First-principles data

At the G0W0@ωB97X-D3(BJ)//ωB97X-D3(BJ) level, gaseous Zr(NMe2)(OH) (name: (dimethylamido)(hydroxo)zirconium) (remark: not checked against measurements; a ground state's spin is unsure; spin-contaminated) shows an EB of occupied level 7 (numbered from the HOMO, degenerate levels grouped) of 13.4 eV, an EB of occupied level 8 (numbered from the HOMO, degenerate levels grouped) of 14.1 eV, an EB of occupied level 9 (numbered from the HOMO, degenerate levels grouped) of 15.3 eV, an EB of occupied level 10 (numbered from the HOMO, degenerate levels grouped) of 15.7 eV, an EB of occupied level 11 (numbered from the HOMO, degenerate levels grouped) of 15.8 eV and an EB of occupied level 12 (numbered from the HOMO, degenerate levels grouped) of 16.5 eV.
At the G0W0@ωB97X-D3(BJ)//ωB97X-D3(BJ) level, gaseous YEtCl2 (name: dichloro(ethyl)yttrium) (remark: not checked against measurements) shows an EB of occupied level 7 (numbered from the HOMO, degenerate levels grouped) of 13.8 eV, an EB of occupied level 8 (numbered from the HOMO, degenerate levels grouped) of 15.5 eV, an EB of occupied level 9 (numbered from the HOMO, degenerate levels grouped) of 16.1 eV, an EB of occupied level 10 (numbered from the HOMO, degenerate levels grouped) of 20.4 eV, an EB of occupied level 11 (numbered from the HOMO, degenerate levels grouped) of 23.5 eV and an EB of occupied level 12 (numbered from the HOMO, degenerate levels grouped) of 24.2 eV.
At the G0W0@ωB97X-D3(BJ)//ωB97X-D3(BJ) level, gaseous NiCl2(NMe3) (name: dichloro(trimethylamine)nickel) (remark: not checked against measurements) shows an EB of occupied level 7 (numbered from the HOMO, degenerate levels grouped) of 11.3 eV, an EB of occupied level 8 (numbered from the HOMO, degenerate levels grouped) of 11.3 eV, an EB of occupied level 9 (numbered from the HOMO, degenerate levels grouped) of 11.4 eV, an EB of occupied level 10 (numbered from the HOMO, degenerate levels grouped) of 11.5 eV, an EB of occupied level 11 (numbered from the HOMO, degenerate levels grouped) of 11.5 eV and an EB of occupied level 12 (numbered from the HOMO, degenerate levels grouped) of 11.8 eV.
According to G0W0@ωB97X-D3(BJ)//ωB97X-D3(BJ), gaseous BF3(NH3) (name: amminetrifluoroboron) has an EB of occupied level 7 (numbered from the HOMO, degenerate levels grouped) of 19.6 eV and an EB of occupied level 8 (numbered from the HOMO, degenerate levels grouped) of 19.7 eV.
According to G0W0@ωB97X-D3(BJ)//ωB97X-D3(BJ), gaseous SiHMe(OEt) (name: ethoxohydrido(methyl)silicon) (remark: not checked against measurements) has an EB of occupied level 7 (numbered from the HOMO, degenerate levels grouped) of 13.5 eV, an EB of occupied level 8 (numbered from the HOMO, degenerate levels grouped) of 13.7 eV, an EB of occupied level 9 (numbered from the HOMO, degenerate levels grouped) of 14.2 eV, an EB of occupied level 10 (numbered from the HOMO, degenerate levels grouped) of 14.4 eV, an EB of occupied level 11 (numbered from the HOMO, degenerate levels grouped) of 14.6 eV and an EB of occupied level 12 (numbered from the HOMO, degenerate levels grouped) of 15.0 eV.
At the G0W0@ωB97X-D3(BJ)//ωB97X-D3(BJ) level, gaseous BH2(CO) (name: carbonyldihydridoboron) (remark: not checked against measurements) shows an EB of occupied level 7 (numbered from the HOMO, degenerate levels grouped) of 18.1 eV, an EB of occupied level 8 (numbered from the HOMO, degenerate levels grouped) of 18.5 eV, an EB of occupied level 9 (numbered from the HOMO, degenerate levels grouped) of 20.9 eV, an EB of occupied level 10 (numbered from the HOMO, degenerate levels grouped) of 21.7 eV and an EB of occupied level 11 (numbered from the HOMO, degenerate levels grouped) of 35.3 eV.
At the G0W0@ωB97X-D3(BJ)//ωB97X-D3(BJ) level, gaseous Fe(OH)2 (name: dihydroxoiron) (remark: not checked against measurements) shows an EB of occupied level 7 (numbered from the HOMO, degenerate levels grouped) of 12.1 eV, an EB of occupied level 8 (numbered from the HOMO, degenerate levels grouped) of 12.6 eV, an EB of occupied level 9 (numbered from the HOMO, degenerate levels grouped) of 13.0 eV, an EB of occupied level 10 (numbered from the HOMO, degenerate levels grouped) of 13.9 eV, an EB of occupied level 11 (numbered from the HOMO, degenerate levels grouped) of 14.2 eV and an EB of occupied level 12 (numbered from the HOMO, degenerate levels grouped) of 15.8 eV.
At the G0W0@ωB97X-D3(BJ)//ωB97X-D3(BJ) level, gaseous SiHClI2 (name: chlorodiiodosilane) shows an EB of occupied level 7 (numbered from the HOMO, degenerate levels grouped) of 14.4 eV and an EB of occupied level 8 (numbered from the HOMO, degenerate levels grouped) of 17.6 eV.
According to G0W0@ωB97X-D3(BJ)//ωB97X-D3(BJ), gaseous IrO2Cl2 (name: dichlorodioxoiridium) (remark: not checked against measurements) has an EB of occupied level 7 (numbered from the HOMO, degenerate levels grouped) of 12.9 eV, an EB of occupied level 8 (numbered from the HOMO, degenerate levels grouped) of 13.2 eV, an EB of occupied level 9 (numbered from the HOMO, degenerate levels grouped) of 13.4 eV, an EB of occupied level 10 (numbered from the HOMO, degenerate levels grouped) of 13.5 eV, an EB of occupied level 11 (numbered from the HOMO, degenerate levels grouped) of 13.9 eV and an EB of occupied level 12 (numbered from the HOMO, degenerate levels grouped) of 14.9 eV.
According to G0W0@ωB97X-D3(BJ)//ωB97X-D3(BJ), gaseous Si(tBu)Cl2 (name: (tert-butyl)dichlorosilicon) (remark: not checked against measurements) has an EB of occupied level 7 (numbered from the HOMO, degenerate levels grouped) of 12.6 eV, an EB of occupied level 8 (numbered from the HOMO, degenerate levels grouped) of 12.8 eV, an EB of occupied level 9 (numbered from the HOMO, degenerate levels grouped) of 13.5 eV, an EB of occupied level 10 (numbered from the HOMO, degenerate levels grouped) of 13.7 eV, an EB of occupied level 11 (numbered from the HOMO, degenerate levels grouped) of 14.2 eV and an EB of occupied level 12 (numbered from the HOMO, degenerate levels grouped) of 14.3 eV.
At the G0W0@ωB97X-D3(BJ)//ωB97X-D3(BJ) level, gaseous COCl2 (name: carbonyl chloride) shows an EB of occupied level 7 (numbered from the HOMO, degenerate levels grouped) of 17.2 eV, an EB of occupied level 8 (numbered from the HOMO, degenerate levels grouped) of 17.6 eV and an EB of occupied level 9 (numbered from the HOMO, degenerate levels grouped) of 19.9 eV.
At the G0W0@ωB97X-D3(BJ)//ωB97X-D3(BJ) level, gaseous Si(OH)2(OEt)2 (name: diethoxydihydroxysilane) shows an EB of occupied level 7 (numbered from the HOMO, degenerate levels grouped) of 13.7 eV, an EB of occupied level 8 (numbered from the HOMO, degenerate levels grouped) of 13.8 eV, an EB of occupied level 9 (numbered from the HOMO, degenerate levels grouped) of 14.1 eV, an EB of occupied level 10 (numbered from the HOMO, degenerate levels grouped) of 14.5 eV, an EB of occupied level 11 (numbered from the HOMO, degenerate levels grouped) of 15.0 eV and an EB of occupied level 12 (numbered from the HOMO, degenerate levels grouped) of 16.0 eV.
According to G0W0@ωB97X-D3(BJ)//ωB97X-D3(BJ), gaseous IrCl3(OH) (name: trichloro(hydroxo)iridium) (remark: not checked against measurements) has an EB of occupied level 7 (numbered from the HOMO, degenerate levels grouped) of 11.6 eV, an EB of occupied level 8 (numbered from the HOMO, degenerate levels grouped) of 11.9 eV, an EB of occupied level 9 (numbered from the HOMO, degenerate levels grouped) of 12.1 eV, an EB of occupied level 10 (numbered from the HOMO, degenerate levels grouped) of 12.3 eV, an EB of occupied level 11 (numbered from the HOMO, degenerate levels grouped) of 12.4 eV and an EB of occupied level 12 (numbered from the HOMO, degenerate levels grouped) of 12.9 eV.
At the G0W0@ωB97X-D3(BJ)//ωB97X-D3(BJ) level, gaseous AsMe2(OiPr) (name: isopropoxydimethylarsine) shows an EB of occupied level 7 (numbered from the HOMO, degenerate levels grouped) of 13.9 eV, an EB of occupied level 8 (numbered from the HOMO, degenerate levels grouped) of 14.5 eV, an EB of occupied level 9 (numbered from the HOMO, degenerate levels grouped) of 14.9 eV, an EB of occupied level 10 (numbered from the HOMO, degenerate levels grouped) of 15.4 eV, an EB of occupied level 11 (numbered from the HOMO, degenerate levels grouped) of 15.8 eV and an EB of occupied level 12 (numbered from the HOMO, degenerate levels grouped) of 18.1 eV.
According to G0W0@ωB97X-D3(BJ)//ωB97X-D3(BJ), gaseous MoCp(CO)2 (name: dicarbonyl(cyclopentadienyl)molybdenum) (remark: not checked against measurements) has an EB of occupied level 7 (numbered from the HOMO, degenerate levels grouped) of 13.6 eV, an EB of occupied level 8 (numbered from the HOMO, degenerate levels grouped) of 14.2 eV, an EB of occupied level 9 (numbered from the HOMO, degenerate levels grouped) of 14.2 eV, an EB of occupied level 10 (numbered from the HOMO, degenerate levels grouped) of 14.5 eV, an EB of occupied level 11 (numbered from the HOMO, degenerate levels grouped) of 14.6 eV and an EB of occupied level 12 (numbered from the HOMO, degenerate levels grouped) of 14.7 eV.
At the G0W0@ωB97X-D3(BJ)//ωB97X-D3(BJ) level, gaseous P(vinyl)2 (name: divinylphosphorus) (remark: not checked against measurements) shows an EB of occupied level 7 (numbered from the HOMO, degenerate levels grouped) of 11.8 eV, an EB of occupied level 8 (numbered from the HOMO, degenerate levels grouped) of 12.2 eV, an EB of occupied level 9 (numbered from the HOMO, degenerate levels grouped) of 13.9 eV, an EB of occupied level 10 (numbered from the HOMO, degenerate levels grouped) of 14.2 eV, an EB of occupied level 11 (numbered from the HOMO, degenerate levels grouped) of 15.6 eV and an EB of occupied level 12 (numbered from the HOMO, degenerate levels grouped) of 16.2 eV.
According to G0W0@ωB97X-D3(BJ)//ωB97X-D3(BJ), gaseous HCNH (name: iminomethyl radical) (remark: not checked against measurements) has an EB of occupied level 7 (numbered from the HOMO, degenerate levels grouped) of 20.4 eV, an EB of occupied level 8 (numbered from the HOMO, degenerate levels grouped) of 21.1 eV and an EB of occupied level 9 (numbered from the HOMO, degenerate levels grouped) of 29.2 eV.
At the G0W0@ωB97X-D3(BJ)//ωB97X-D3(BJ) level, gaseous WOBr2 (name: dibromooxotungsten) (remark: not checked against measurements; a ground state's spin is unsure) shows an EB of occupied level 7 (numbered from the HOMO, degenerate levels grouped) of 12.1 eV, an EB of occupied level 8 (numbered from the HOMO, degenerate levels grouped) of 12.3 eV, an EB of occupied level 9 (numbered from the HOMO, degenerate levels grouped) of 13.4 eV, an EB of occupied level 10 (numbered from the HOMO, degenerate levels grouped) of 13.9 eV, an EB of occupied level 11 (numbered from the HOMO, degenerate levels grouped) of 14.3 eV and an EB of occupied level 12 (numbered from the HOMO, degenerate levels grouped) of 14.3 eV.
At the G0W0@ωB97X-D3(BJ)//ωB97X-D3(BJ) level, gaseous Zn(NHMe) (name: (methylamido)zinc) (remark: not checked against measurements) shows an EB of occupied level 7 (numbered from the HOMO, degenerate levels grouped) of 14.5 eV, an EB of occupied level 8 (numbered from the HOMO, degenerate levels grouped) of 15.3 eV, an EB of occupied level 9 (numbered from the HOMO, degenerate levels grouped) of 16.9 eV, an EB of occupied level 10 (numbered from the HOMO, degenerate levels grouped) of 17.1 eV, an EB of occupied level 11 (numbered from the HOMO, degenerate levels grouped) of 21.2 eV and an EB of occupied level 12 (numbered from the HOMO, degenerate levels grouped) of 26.2 eV.
At the G0W0@ωB97X-D3(BJ)//ωB97X-D3(BJ) level, gaseous W(CO)5(thf) (name: pentacarbonyl(tetrahydrofuran)tungsten) (remark: not checked against measurements) shows an EB of occupied level 7 (numbered from the HOMO, degenerate levels grouped) of 13.5 eV, an EB of occupied level 8 (numbered from the HOMO, degenerate levels grouped) of 13.5 eV, an EB of occupied level 9 (numbered from the HOMO, degenerate levels grouped) of 14.3 eV, an EB of occupied level 10 (numbered from the HOMO, degenerate levels grouped) of 15.2 eV, an EB of occupied level 11 (numbered from the HOMO, degenerate levels grouped) of 15.2 eV and an EB of occupied level 12 (numbered from the HOMO, degenerate levels grouped) of 15.2 eV.
According to G0W0@ωB97X-D3(BJ)//ωB97X-D3(BJ), gaseous SnMe2(OH) (name: hydroxodimethyltin) (remark: not checked against measurements) has an EB of occupied level 7 (numbered from the HOMO, degenerate levels grouped) of 13.7 eV, an EB of occupied level 8 (numbered from the HOMO, degenerate levels grouped) of 14.0 eV, an EB of occupied level 9 (numbered from the HOMO, degenerate levels grouped) of 14.2 eV, an EB of occupied level 10 (numbered from the HOMO, degenerate levels grouped) of 14.5 eV, an EB of occupied level 11 (numbered from the HOMO, degenerate levels grouped) of 14.5 eV and an EB of occupied level 12 (numbered from the HOMO, degenerate levels grouped) of 16.3 eV.